With r2SCAN, we obtain for a V_{Te}^0 center in orthorhombic Sc7 Si2 Te2 (space group Imm2) (2b position, fractional coordinates (0, 0.5, 0.76), tellurium-rich conditions) an E_form of 3.85 eV.